Computed values

According to TASK on r2SCAN geometries, GaN (P63mc) with Ge on 1.39% of the Ga sites (6.1×10²⁰ cm⁻³) (periodic array of neutral dopants, at the undoped r2SCAN lattice, no spin-orbit coupling) (remark: not checked against measurements) has a band velocity relative to the undoped band's (corrected for the array's band folding, at the Fermi surface) of 1, a spectral weight kept by the unfolded band (at the Fermi surface) of 97 %, a share of the band on Ge (at the Fermi surface) of 1.7 % and a share of the band on the replaced atom before doping (at the Fermi surface) of 0.5 %.

At the TASK on r2SCAN geometries level, SnO2 (P42/mnm) at a substitutional F doping level of 8.6×10²⁰/cm³ (1.56% of O positions) (neutral dopants on a regular lattice, r2SCAN cell of the dopant-free crystal, SOC off) (remark: not checked against measurements) shows a band velocity relative to the undoped band's (corrected for the array's band folding, at the Fermi surface) of 1, a spectral weight kept by the unfolded band (at the Fermi surface) of 98 %, a share of the band on F (at the Fermi surface) of 0.5 % and a share of the band on the replaced atom before doping (at the Fermi surface) of 0.7 %.

According to LAK on r2SCAN geometries, Ge:Ga (Fd-3m, [Ga] = 8.1×10²⁰ cm⁻³, 1.85% of Ge sites) (periodically doped with neutral impurities, r2SCAN cell parameters from before doping, excluding SOC, CB edge read at the L point) (remark: not checked against measurements) has a band velocity relative to the undoped band's (corrected for the array's band folding, at the Fermi surface) of 1, a spectral weight kept by the unfolded band (at the Fermi surface) of 95 %, a share of the band on Ga (at the Fermi surface) of 3.8 % and a share of the band on the replaced atom before doping (at the Fermi surface) of 1.9 %.

According to LAK on r2SCAN geometries, rhombohedral InGaZnO4 (R3m) with La substituting for 25% of the In (3.1×10²¹ dopants per cm³) (crystal with separate Ga and Zn layers, neutral dopants in a periodic supercell, undoped r2SCAN lattice parameters, without SOC) (remark: not checked against measurements) has a band velocity relative to the undoped band's (corrected for the array's band folding, conduction band, at the level that one electron per dopant would reach) of 1.03, a spectral weight kept by the unfolded band (conduction band, at the level that one electron per dopant would reach) of 89 %, a share of the band on La (conduction band, at the level that one electron per dopant would reach) of 0.9 % and a share of the band on the replaced atom before doping (conduction band, at the level that one electron per dopant would reach) of 5.9 %.

According to TASK on r2SCAN geometries, P42/mnm SnO2 with [S_O] = 1.1×10²¹ cm⁻³ (2.08% of O sites) (periodic array of neutral dopants, at the undoped r2SCAN lattice, site symmetry m, no spin-orbit coupling) (remark: not checked against measurements; another form is close in energy, and other methods may prefer it) has a band velocity relative to the undoped band's (corrected for the array's band folding, conduction band, at the level that one electron per dopant would reach) of 1, a spectral weight kept by the unfolded band (conduction band, at the level that one electron per dopant would reach) of 96 %, a share of the band on S (conduction band, at the level that one electron per dopant would reach) of 1.7 % and a share of the band on the replaced atom before doping (conduction band, at the level that one electron per dopant would reach) of 0.9 %.

At the HSE06 on r2SCAN geometries level, rhombohedral InGaZnO4 (R3m) with Zr substituting for 11.1% of the Ga (1.4×10²¹ dopants per cm³) (crystal with separate Ga and Zn layers, neutral dopants in a periodic supercell, undoped r2SCAN lattice parameters, without SOC) (remark: not checked against measurements) shows a band velocity relative to the undoped band's (corrected for the array's band folding, at the Fermi surface) of 1.01, a spectral weight kept by the unfolded band (at the Fermi surface) of 96 %, a share of the band on Zr (at the Fermi surface) of 1.0 % and a share of the band on the replaced atom before doping (at the Fermi surface) of 1.8 %.

According to HSE06 on r2SCAN+rVV10 geometries, 2H-stacked WS2 (P63/mmc) in which niobium substitutes for 3.12% of the tungsten atoms (impurity density 5.7×10²⁰ cm⁻³) (ordered uncharged dopants in a bulk layered crystal, r2SCAN+rVV10-optimized lattice of the undoped material, spin-orbit effects ignored) (remark: not checked against measurements) has a band velocity relative to the undoped band's (corrected for the array's band folding, at the Fermi surface) of 1.02, a spectral weight kept by the unfolded band (at the Fermi surface) of 85 %, a share of the band on Nb (at the Fermi surface) of 6.0 % and a share of the band on the replaced atom before doping (at the Fermi surface) of 2.1 %.

At the LAK on r2SCAN geometries level, 4H-SiC (space group P6₃mc) in which In replaces 2.08% of the C atoms (1.0×10²¹ cm⁻³) (dopants: neutral and periodic, site: hexagonal, neighbors: 4 Si, lattice: undoped r2SCAN, site symmetry: 3m, SOC: off) (remark: not checked against measurements; another form is close in energy, and other methods may prefer it) shows a band velocity relative to the undoped band's (corrected for the array's band folding, valence band, at the level that one hole per dopant would reach) of 0.82, a spectral weight kept by the unfolded band (valence band, at the level that one hole per dopant would reach) of 78 %, a share of the band on In (valence band, at the level that one hole per dopant would reach) of 0.7 % and a share of the band on the replaced atom before doping (valence band, at the level that one hole per dopant would reach) of 1.6 %.

At the LAK on r2SCAN geometries level, SiGe (F-43m) with P on 3.12% of the Si sites (7.3×10²⁰ cm⁻³) (ordered alloy, periodic array of neutral dopants, at the undoped r2SCAN lattice, no spin-orbit coupling) (remark: not checked against measurements) shows a band velocity relative to the undoped band's (corrected for the array's band folding, at the Fermi surface) of 0.93, a spectral weight kept by the unfolded band (at the Fermi surface) of 77 %, a share of the band on P (at the Fermi surface) of 7.8 % and a share of the band on the replaced atom before doping (at the Fermi surface) of 1.5 %.

According to r2SCAN, SiGe (F-43m) with N replacing 1.56% of the Si atoms (3.7×10²⁰ cm⁻³) (non-SOC calculation, ordered alloy host at its undoped r2SCAN lattice constants, periodic neutral impurity array) (remark: not checked against measurements) has a band velocity relative to the undoped band's (corrected for the array's band folding, conduction band, at the level that one electron per dopant would reach) of 0.95, a spectral weight kept by the unfolded band (conduction band, at the level that one electron per dopant would reach) of 92 %, a share of the band on N (conduction band, at the level that one electron per dopant would reach) of 1.3 % and a share of the band on the replaced atom before doping (conduction band, at the level that one electron per dopant would reach) of 0.7 %.

At the HSE06 on r2SCAN geometries level, InP (space group F-43m) doped with C to 1.2×10²¹ cm⁻³ (6.25% substitution of P) (periodically repeated neutral impurity, at the pure host's r2SCAN+rVV10 lattice constants, SOC not included) (remark: not checked against measurements) shows a band velocity relative to the undoped band's (corrected for the array's band folding, at the Fermi surface) of 0.98, a spectral weight kept by the unfolded band (at the Fermi surface) of 98 %, a share of the band on C (at the Fermi surface) of 5.2 % and a share of the band on the replaced atom before doping (at the Fermi surface) of 4.6 %.

At the r2SCAN on r2SCAN+rVV10 geometries level, 2H-stacked MoSe2 (P63/mmc) in which niobium substitutes for 3.12% of the molybdenum atoms (impurity density 5.0×10²⁰ cm⁻³) (ordered uncharged dopants in a bulk layered crystal, r2SCAN+rVV10-optimized lattice of the undoped material, spin-orbit effects ignored) (remark: not checked against measurements) shows a band velocity relative to the undoped band's (corrected for the array's band folding, at the Fermi surface) of 0.96, a spectral weight kept by the unfolded band (at the Fermi surface) of 81 %, a share of the band on Nb (at the Fermi surface) of 5.5 % and a share of the band on the replaced atom before doping (at the Fermi surface) of 2.2 %.

At the r2SCAN on r2SCAN+rVV10 geometries level, 2H-stacked WS2 (P63/mmc) in which nitrogen substitutes for 1.56% of the sulfur atoms (impurity density 5.7×10²⁰ cm⁻³) (ordered uncharged dopants in a bulk layered crystal, r2SCAN+rVV10-optimized lattice of the undoped material, spin-orbit effects ignored) (remark: not checked against measurements; the mass is rough, as the band is strongly mixed) shows a band velocity relative to the undoped band's (corrected for the array's band folding, at the Fermi surface) of 0.83.

According to TASK on r2SCAN geometries, rhombohedral InGaZnO4 (R3m) with Y substituting for 25% of the Ga (3.1×10²¹ dopants per cm³) (crystal with separate Ga and Zn layers, neutral dopants in a periodic supercell, undoped r2SCAN lattice parameters, without SOC) (remark: not checked against measurements) has a band velocity relative to the undoped band's (corrected for the array's band folding, conduction band, at the level that one electron per dopant would reach) of 1.06, a spectral weight kept by the unfolded band (conduction band, at the level that one electron per dopant would reach) of 86 %, a share of the band on Y (conduction band, at the level that one electron per dopant would reach) of 2.5 % and a share of the band on the replaced atom before doping (conduction band, at the level that one electron per dopant would reach) of 4.8 %.

At the TASK on r2SCAN geometries level, InAs (space group F-43m) doped with Se to 1.1×10²¹ cm⁻³ (6.25% substitution of As) (periodically repeated neutral impurity, at the pure host's r2SCAN+rVV10 lattice constants, SOC not included) (remark: not checked against measurements) shows a band velocity relative to the undoped band's (corrected for the array's band folding, at the Fermi surface) of 1, a spectral weight kept by the unfolded band (at the Fermi surface) of 95 %, a share of the band on Se (at the Fermi surface) of 4.2 % and a share of the band on the replaced atom before doping (at the Fermi surface) of 3.1 %.

At the TASK on r2SCAN geometries level, 3C-SiC (F-43m) with As on 0.926% of the C sites (4.5×10²⁰ cm⁻³) (periodic array of neutral dopants, at the undoped r2SCAN lattice, no spin-orbit coupling) (remark: not checked against measurements) shows a band velocity relative to the undoped band's (corrected for the array's band folding, at the Fermi surface) of 1, a spectral weight kept by the unfolded band (at the Fermi surface) of 88 %, a share of the band on As (at the Fermi surface) of 1.4 % and a share of the band on the replaced atom before doping (at the Fermi surface) of 0.3 %.

At the HSE06 on r2SCAN geometries level, In-doped ZnO (P63mc, 2.78% of Zn sites substituted, 1.2×10²¹ cm⁻³) (neutral dopants on a regular lattice, r2SCAN cell of the dopant-free crystal, SOC off) (remark: not checked against measurements) shows a band velocity relative to the undoped band's (corrected for the array's band folding, at the Fermi surface) of 1.01, a spectral weight kept by the unfolded band (at the Fermi surface) of 91 %, a share of the band on In (at the Fermi surface) of 8.4 % and a share of the band on the replaced atom before doping (at the Fermi surface) of 1.3 %.

At the LAK on r2SCAN geometries level, GaAs (F-43m) with C replacing 1.56% of the As atoms (3.4×10²⁰ cm⁻³) (neutral dopants on a regular lattice, r2SCAN cell of the dopant-free crystal, SOC off) (remark: not checked against measurements) shows a band velocity relative to the undoped band's (corrected for the array's band folding, at the Fermi surface) of 0.98, a spectral weight kept by the unfolded band (at the Fermi surface) of 98 %, a share of the band on C (at the Fermi surface) of 0.9 % and a share of the band on the replaced atom before doping (at the Fermi surface) of 1.1 %.

At the r2SCAN level, Si:In (Fd-3m, [In] = 2.3×10²⁰ cm⁻³, 0.463% of Si sites) (neutral dopants on a regular lattice, r2SCAN cell of the dopant-free crystal, SOC off) (remark: not checked against measurements) shows a band velocity relative to the undoped band's (corrected for the array's band folding, at the Fermi surface) of 0.90, a spectral weight kept by the unfolded band (at the Fermi surface) of 73 %, a share of the band on In (at the Fermi surface) of 6.3 % and a share of the band on the replaced atom before doping (at the Fermi surface) of 0.5 %.

According to HSE06 on r2SCAN geometries, ZnO (P63mc) with B on 2.78% of the Zn sites (1.2×10²¹ cm⁻³) (periodic array of neutral dopants, at the undoped r2SCAN lattice, no spin-orbit coupling) (remark: not checked against measurements) has a band velocity relative to the undoped band's (corrected for the array's band folding, at the Fermi surface) of 1, a spectral weight kept by the unfolded band (at the Fermi surface) of 94 %, a share of the band on B (at the Fermi surface) of 0.6 % and a share of the band on the replaced atom before doping (at the Fermi surface) of 1.3 %.

According to HSE06 on r2SCAN geometries, SiGe (F-43m) with Pb replacing 3.12% of the Si atoms (7.3×10²⁰ cm⁻³) (non-SOC calculation, ordered alloy host at its undoped r2SCAN lattice constants, periodic neutral impurity array) (remark: not checked against measurements) has a band velocity relative to the undoped band's (corrected for the array's band folding, conduction band, at the level that one electron per dopant would reach) of 1, a spectral weight kept by the unfolded band (conduction band, at the level that one electron per dopant would reach) of 94 %, a share of the band on Pb (conduction band, at the level that one electron per dopant would reach) of 2.2 % and a share of the band on the replaced atom before doping (conduction band, at the level that one electron per dopant would reach) of 1.5 %.

At the HSE06 on r2SCAN geometries level, Sn-doped 3C-SiC (F-43m) with 6.25% of the C sites substituted (3.0×10²¹ cm⁻³) (neutral dopants on a regular lattice, r2SCAN cell of the dopant-free crystal, SOC off) (remark: not checked against measurements) shows a band velocity relative to the undoped band's (corrected for the array's band folding, conduction band, at the level that one electron per dopant would reach) of 1.01, a spectral weight kept by the unfolded band (conduction band, at the level that one electron per dopant would reach) of 79 %, a share of the band on Sn (conduction band, at the level that one electron per dopant would reach) of 8.8 % and a share of the band on the replaced atom before doping (conduction band, at the level that one electron per dopant would reach) of 1.5 %.

At the HSE06 on r2SCAN geometries level, 4H-SiC (space group P6₃mc) in which Ga replaces 2.08% of the C atoms (1.0×10²¹ cm⁻³) (dopants: neutral and periodic, site: hexagonal, neighbors: 4 Si, lattice: undoped r2SCAN, site symmetry: 3m, SOC: off) (remark: not checked against measurements; another form is close in energy, and other methods may prefer it) shows a band velocity relative to the undoped band's (corrected for the array's band folding, valence band, at the level that one hole per dopant would reach) of 0.78, a spectral weight kept by the unfolded band (valence band, at the level that one hole per dopant would reach) of 73 %, a share of the band on Ga (valence band, at the level that one hole per dopant would reach) of 1.1 % and a share of the band on the replaced atom before doping (valence band, at the level that one hole per dopant would reach) of 1.6 %.

According to TASK on r2SCAN geometries, SnO2 (P42/mnm) with Br on 3.12% of the O sites (1.7×10²¹ cm⁻³) (periodic array of neutral dopants, at the undoped r2SCAN lattice, site symmetry m, no spin-orbit coupling) (remark: not checked against measurements; another form is close in energy, and other methods may prefer it) has a band velocity relative to the undoped band's (corrected for the array's band folding, at the Fermi surface) of 0.96, a spectral weight kept by the unfolded band (at the Fermi surface) of 93 %, a share of the band on Br (at the Fermi surface) of 2.3 % and a share of the band on the replaced atom before doping (at the Fermi surface) of 1.5 %.

At the TASK on r2SCAN geometries level, Ge-doped GaN (P63mc, 6.25% of N sites substituted, 2.7×10²¹ cm⁻³) (neutral dopants on a regular lattice, r2SCAN cell of the dopant-free crystal, SOC off) (remark: not checked against measurements) shows a band velocity relative to the undoped band's (corrected for the array's band folding, valence band, at the level that one hole per dopant would reach) of 0.97, a spectral weight kept by the unfolded band (valence band, at the level that one hole per dopant would reach) of 55 %, a share of the band on Ge (valence band, at the level that one hole per dopant would reach) of 0.2 % and a share of the band on the replaced atom before doping (valence band, at the level that one hole per dopant would reach) of 4.8 %.

At the LAK on r2SCAN geometries level, niobium-doped In2O3 (Ia-3) containing 9.5×10²⁰ cm⁻³ of substitutional Nb_In (3.12% of that sublattice) (neutral impurity under periodic boundary conditions, site surrounded by 6 O, site-symmetry group 2, cell held at the undoped r2SCAN lattice, without spin-orbit coupling) (remark: not checked against measurements; another form is close in energy, and other methods may prefer it; the mass is rough, as the band is strongly mixed) shows a band velocity relative to the undoped band's (corrected for the array's band folding, at the Fermi surface) of 0.67.

At the r2SCAN level, 4H-SiC (space group P6₃mc) in which As replaces 2.78% of the C atoms (1.3×10²¹ cm⁻³) (dopants: neutral and periodic, site: hexagonal, neighbors: 4 Si, lattice: undoped r2SCAN, site symmetry: 3m, SOC: off) (remark: not checked against measurements; another form is close in energy, and other methods may prefer it) shows a band velocity relative to the undoped band's (corrected for the array's band folding, at the Fermi surface) of 0.99, a spectral weight kept by the unfolded band (at the Fermi surface) of 85 %, a share of the band on As (at the Fermi surface) of 2.7 % and a share of the band on the replaced atom before doping (at the Fermi surface) of 0.7 %.

At the LAK on r2SCAN geometries level, Ga-doped 3C-SiC (F-43m, 4.5×10²⁰ cm⁻³, 0.926% of C sites substituted) (neutral dopants on a regular lattice, r2SCAN cell of the dopant-free crystal, SOC off) (remark: not checked against measurements) shows a band velocity relative to the undoped band's (corrected for the array's band folding, valence band, at the level that one hole per dopant would reach) of 0.96, a spectral weight kept by the unfolded band (valence band, at the level that one hole per dopant would reach) of 80 %, a share of the band on Ga (valence band, at the level that one hole per dopant would reach) of 0.4 % and a share of the band on the replaced atom before doping (valence band, at the level that one hole per dopant would reach) of 0.7 %.

At the LAK on r2SCAN geometries level, rhombohedral InGaZnO4 (R3m) with La substituting for 25% of the Zn (3.1×10²¹ dopants per cm³) (crystal with separate Ga and Zn layers, neutral dopants in a periodic supercell, undoped r2SCAN lattice parameters, without SOC) (remark: not checked against measurements) shows a band velocity relative to the undoped band's (corrected for the array's band folding, at the Fermi surface) of 0.97, a spectral weight kept by the unfolded band (at the Fermi surface) of 84 %, a share of the band on La (at the Fermi surface) of 5.2 % and a share of the band on the replaced atom before doping (at the Fermi surface) of 2.0 %.

According to r2SCAN, Ge (Fd-3m) with Ga on 3.12% of the Ge sites (1.4×10²¹ cm⁻³) (periodic array of neutral dopants, at the undoped r2SCAN lattice, no spin-orbit coupling, conduction band edge taken at L) (remark: not checked against measurements) has a band velocity relative to the undoped band's (corrected for the array's band folding, at the Fermi surface) of 1.01, a spectral weight kept by the unfolded band (at the Fermi surface) of 92 %, a share of the band on Ga (at the Fermi surface) of 5.3 % and a share of the band on the replaced atom before doping (at the Fermi surface) of 3.1 %.

At the r2SCAN level, Be-substituted R3m InGaZnO4 (Zn-site fraction 6.25%, dopant density 7.7×10²⁰ cm⁻³) (crystal with separate Ga and Zn layers, neutral dopants in a periodic supercell, undoped r2SCAN lattice parameters, without SOC) (remark: not checked against measurements) shows a band velocity relative to the undoped band's (corrected for the array's band folding, conduction band, at the level that one electron per dopant would reach) of 0.99, a spectral weight kept by the unfolded band (conduction band, at the level that one electron per dopant would reach) of 99 %, a share of the band on Be (conduction band, at the level that one electron per dopant would reach) of 0.2 % and a share of the band on the replaced atom before doping (conduction band, at the level that one electron per dopant would reach) of 0.5 %.

At the r2SCAN level, ZnO (P63mc) with Al on 2.78% of the Zn sites (1.2×10²¹ cm⁻³) (periodic array of neutral dopants, at the undoped r2SCAN lattice, no spin-orbit coupling) (remark: not checked against measurements) shows a band velocity relative to the undoped band's (corrected for the array's band folding, at the Fermi surface) of 1, a spectral weight kept by the unfolded band (at the Fermi surface) of 99 %, a share of the band on Al (at the Fermi surface) of 0.6 % and a share of the band on the replaced atom before doping (at the Fermi surface) of 1.2 %.